Simulation summary

Within LAK on r2SCAN geometries, an In atom (bonded to 5 O; 2.58 Å from the defect) at interstitial H (charge -1; as a hydroxyl; nearest metals Ga at 2.5 Å, In at 2.6 Å, In at 2.8 Å, In at 2.8 Å and In at 3.1 Å) in InGaZnO4 in a low-density amorphous state at 5.24 g/cm³ (remark: such values missed their lab check, which had only other elements; a learned potential made the glass; metals trap two of the electrons, and in HSE06 such forms are almost never as stable as charge +1) is found to have a C_Q(¹¹⁵In) of 126 MHz.
Within rev-vdW-DF2, a single Zr-for-Ni substitution 4.0 Å under the mixed Ni–Si termination of NiSi(111) (b < a < c setting) (remark: metastable, as a structure with a displaced host atom lies lower) is found to have a vertical position of Zr above the clean surface's outermost atoms of -3.66 angstrom, an off-site relaxation distance of zirconium of 0.46 angstrom, a closest zirconium–silicon contact distance of 2.53 angstrom, a closest zirconium–nickel contact distance of 2.66 angstrom, a net Bader charge of Zr of 1.20 e and a greatest distance moved by a host atom of 0.48 angstrom.
Within HSE06-D3(BJ), the band of the N-H stretch of hydrogen-bonded NH bonded to two Si (the lower in wavenumber of 2 such; one mode per cell) at the reacting site after the step N-H* + SiMe3Cl → N-SiMe2Cl* + CH4 on β-Si3N4(0001) with 6.0 NH2/nm² and 6.0 NH/nm² (cell area 1.5 nm²) (remark: not checked against measurements; the product may have lower forms) is found to have an integrated IR absorption intensity per cell, polarised along the surface normal of 88 km/mol.
Sb adatom on freestanding monolayer 1T-HfS2 was studied in dielectric-dependent range-separated hybrid r2SCAN (remark: such values missed their lab check), where its double donor level (+/2+) above Ev equals 1.20 eV, its double donor level (+/2+) below Ec equals 1.85 eV, its absolute (+2/+1) transition level (vacuum level = 0) equals -6.29 eV, its donor level (0/+) above Ev equals 2.02 eV, its donor ionization energy (0/+) equals 1.03 eV and its absolute (+1/0) transition level (vacuum level = 0) equals -5.47 eV.
The band of the N-H stretch of NH bonded to Al and Mo (one mode per cell) at the reacting site after the step N-H* + MoO2Cl2 → N-MoO2Cl* + HCl on AlN(10-10) surface with each top-layer Al capped by one NH2 and each top-layer N by one H (cell area 0.9 nm²) was studied in rev-vdW-DF2 (remark: the product may have lower forms), where its avg. bond length (stretching bonds) equals 1.033 angstrom.
gaseous Fe(chd)(CO)3 (chd: 1,3-cyclohexadiene) was studied in PBE0-D3(BJ), where its dipole moment equals 2.62 D, its HOMO energy level equals -6.68 eV, its theoretical ε_LUMO − ε_HOMO equals 6.10 eV, its zero-point correction equals 400.9 kJ/mol, its entropy at 298 K and standard pressure equals 449 J/(mol K) and its harmonic wavenumber of the strongest infrared band equals 2093 cm⁻¹.
Within r2SCAN + T-matrix and Boltzmann transport, an Al atom occupying a Hf lattice site (AlHf) in m-hafnium(IV) oxide (q = +1, defect density 1×10²⁰ cm⁻³, RTA at 300 K, without phonon-carrier scattering) (remark: this method missed its lab check on dopants that give free carriers; the defect's scattering is probably a little low; the host's anharmonic force constants fit less well than usual) is found to have a cut-off frequency below which phonon modes account for 50% of the lattice heat conduction of 2.3 THz and a mean free path below which phonons carry 50% of the heat of 22 nm.
Cleavage through a sheet of Si on Al sites in the (111) plane of Al in Fm-3m (3.63 Si per nm² or 1 per 4 primitive cells of the plane, neutral cell, cut between atomic planes 2.30 Å apart, with Si on the relaxed surface after cleaving) was studied in DFT-r2SCAN, where its Si Bader charge equals -1.59 e, its d_min(Si-Al) equals 2.715 angstrom and its height of silicon relative to the outermost substrate atom equals -0.16 angstrom.
Within LAK, Au3Hf in Pmmn (DFT-r2SCAN optimised structure, a0 < c0 < b0) is found to have a ballistic conductance per unit area across the (001) plane of 0.373 ×10¹⁵ S/m², a ballistic conductance per unit area across the (100) plane of 0.496 ×10¹⁵ S/m², a ballistic conductance per unit area across the (010) plane of 0.696 ×10¹⁵ S/m², a ballistic conductance per unit area across the (110) plane of 0.557 ×10¹⁵ S/m², a ballistic conductance per unit area across the (101) plane of 0.466 ×10¹⁵ S/m² and a ballistic conductance per unit area across the (011) plane of 0.548 ×10¹⁵ S/m².
a vacuum-separated Hf0.5Zr0.5O2 (100) slab containing 6 cation layers and constructed from the monoclinic structure (space group P21/c) (alternating Hf and Zr planes, 1 NH3 adsorbed per 27 Å² cell on each surface) was studied in LDA on r2SCAN+rVV10 geometries (remark: not checked against measurements; sensitive to the arrangement of H), where its magnitude of the vacuum potential step across the slab equals 0.00 eV.
Within rev-vdW-DF2, the reaction CHOH* → HCO* + H* on Rh(111) (remark: this method missed its lab check) is found to have an activation energy from the adsorbed reactant of 0.54 eV.
the aqueous cleavage of the Si-O bond of C6H18O3Si3 (SMILES C[Si]1(C)O[Si](C)(C)[O:2][Si:1](C)(C)O1, between its mapped atoms) by water (3 additional explicit water molecules, pure water, direct pathway without an adduct) was studied in PBE0-D3(BJ)/SMD//B3LYP-D4 (remark: this method missed its lab check), where its free energy of activation ΔG_act (25 °C, max. rise from reactants or any prior minimum) equals 140.0 kJ/mol and its log10 of the per-bond transition state theory rate in s⁻¹ at 25 °C in pure H2O equals -11.7.
Within DFT-r2SCAN, Si impurity at the Σ9 (114)[1-10] symmetric tilt grain boundary in body-centered cubic W (solute coverage of one atom per 0.85 nm²) (remark: this method missed its lab check) is found to have a solute binding energy at the most stable site relative to a substitutional site in bulk W, negative if bound of -1.72 eV.
rock-salt titanium(III) nitride (r2SCAN lattice parameters and atomic positions) was studied in DFT-r2SCAN, where its ballistic conductance per unit area across the (001) plane equals 1.13 ×10¹⁵ S/m², its ballistic conductance per unit area across the (110) plane equals 1.26 ×10¹⁵ S/m² and its ballistic conductance per unit area across the (111) plane equals 1.32 ×10¹⁵ S/m².
The reaction La-O + NH3 → La-NH2 + H-O of one molecule with one La-O bond in amorphous LaAlO3 network (at one 2.37 Å bond picked for a low product, with the attacked La bonded to 6 O, and the leaving O to 4 La at angles of 96°, 115° and 138° to the bond) was studied in r2SCAN+rVV10 (remark: a learned potential made the glass; other bonds change too; the attacked bond doesn't fully break), where its transition-state ΔZPE with respect to the free molecule and the bare glass equals 0.02 eV and its zero-point energy correction to the reaction energy (relative to the free gas and the empty glass) equals 0.10 eV.
Within rev-vdW-DF2, tin adatom on a single layer of GaS in vacuum, with no substrate (remark: such values missed their lab check) is found to have a double donor level (+/2+) above Ev of 0.05 eV, a double donor level (+/2+) below Ec of 2.38 eV, an absolute (+2/+1) transition level (vacuum level = 0) of -6.40 eV, a donor level (0/+) above Ev of 1.46 eV, a donor ionization energy (0/+) of 0.96 eV and an absolute (+1/0) transition level (vacuum level = 0) of -4.98 eV.
A Ga atom (neighbours O at 1.86, 1.88, 1.88 and 1.94 Å; nearest metal Ga at 3.04 Å; 3.99 Å from the defect) at an O vacancy holding one H (charge 0; as H on metal; the missing O was bonded to 1 Ga and 3 Zn; nearest metals Zn at 1.4 Å, Ga at 1.8 Å, Ga at 3.2 Å, Zn at 3.4 Å and Ga at 3.6 Å) in amorphous In-Ga-Zn oxide (In:Ga:Zn = 1:3:2) was studied in HSE06 on r2SCAN geometries (remark: not checked against measurements; a learned potential made the glass; this method's Ga and In couplings were 30 to 70% too small in two measured radicals; the isotropic part lacks core polarization; this form is never the stable one in HSE06), where its isotropic hyperfine parameter for ⁶⁹Ga equals 45.3 MHz, its smallest-magnitude principal value of the ⁶⁹Ga hyperfine tensor equals 43.4 MHz, its ⁶⁹Ga hyperfine coupling Ayy (intermediate-magnitude principal value) equals 43.9 MHz and its gallium-69 principal hyperfine parameter A of largest magnitude equals 48.5 MHz.
Within optB88-vdW//r2SCAN+rVV10, iodoethane adsorbed on bare (110) face of molybdenum (1.12 nm² supercell) (remark: not checked against measurements) is found to have a molecular adsorption energy (negative if bound) of -1.40 eV.
a 3-layer stack of BN in Ab Bc Cb stacking (registry given bottom first, anions in caps) was studied in rev-vdW-DF2 with spin-orbit coupling (remark: not checked against measurements), where its K-point valence band edge referenced to the upper vacuum level equals -5.900 eV, its projected weight of the highest-energy valence band state on layer 1 from the bottom equals 100 %, its projected weight of the highest-energy valence band state on layer 2 from the bottom equals 0.00 %, its projected weight of the highest-energy valence band state on layer 3 from the bottom equals 0.00 %, its vacuum-aligned CBM at M (top-side vacuum reference) equals -1.700 eV and its share of the CBM partial charge density in layer 1 from the bottom equals 14 %.
Within r2SCAN+rVV10, Hf0.5Zr0.5O2 (T phase, P42/nmc symmetry) (coherent with the (001) plane of the polar phase at +1% biaxial strain, in its own most stable orientation, one SQS supercell (Hf16Zr16O64)) (remark: not checked against measurements) is found to have a ⟨ε∞⟩ of 4.89.
the CH3C* adlayer on Si-terminated ZrSi2(021) (cell axes c < a < b) (surface cell area 0.92 nm²) was studied in optB88-vdW//rev-vdW-DF2 (remark: not checked against measurements), where its average formation energy per adsorbate with respect to CH4 and H2 gases, 1.1 adsorbates/nm² equals 1.47 eV, its average formation energy per adsorbate with respect to CH4 and H2 gases, 2.2 adsorbates/nm² equals 1.46 eV, its average formation energy per adsorbate with respect to CH4 and H2 gases, 3.3 adsorbates/nm² equals 1.46 eV, its average formation energy per adsorbate with respect to CH4 and H2 gases, 4.4 adsorbates/nm² equals 1.60 eV, its average formation energy per adsorbate with respect to CH4 and H2 gases, 5.5 adsorbates/nm² equals 1.72 eV and its average formation energy per adsorbate with respect to CH4 and H2 gases, 6.6 adsorbates/nm² equals 1.80 eV.
Within PBEsol on HSE06 geometries, a Si atom occupying an In lattice site complexed with the O self-interstitial (Si_{In}–O_{i}) in bixbyite diindium trioxide (charge 0, spin 1/2, on the In site with 6 O at a mean 2.19 Å, about C1 symmetry, nucleus: O with 1 Si at 1.62 Å and 1 In at 2.47 Å, part of the defect, 2.09 Å from the atom with the most spin) (remark: this charge is never the stable one) is found to have an isotropic ¹⁷O hyperfine constant A_iso of -111 MHz, an electron–nuclear dipolar coupling constant T for ¹⁷O (A∥ = A_iso + 2T) of -50.4 MHz and a net unpaired spin inside the atomic Voronoi polyhedron of 0.317 electrons.
the aqueous cleavage of the Si-O bond of Si(OH)3-OHf(OH)3 (a cluster model of a silicate of Hf) by OH⁻ (3 further explicit waters, etchant at 1 mol/L, associative path) was studied in LC-ωPBE-D3(BJ)/SMD//B3LYP-D4 (remark: this method missed its lab check; in ωB97M-V/SMD it lies below a neighboring minimum, so is no barrier from that side; includes the metal's uptake of water; the metal may hold too few waters; forms with a further bridge, which can be much lower, were left out), where its G(TS2) − G(separated reactants) for H transfer at 25 °C equals -14.5 kJ/mol.
Within DFT-HSE06, a germanium dangling bond backed by three germanium atoms near the interface between nitrided GeO2 and (001) germanium (0.9 Å into Ge from interface 2, EF = E_VBM(Ge), H2 molecule reference) (remark: one site in one model; not checked against measurements) is found to have an E^f (q = +1), H-passivated site as reference of 0.95 eV, an E^f (q = 0), H-passivated site as reference of 0.62 eV and an E^f (q = -1), H-passivated site as reference of 0.68 eV.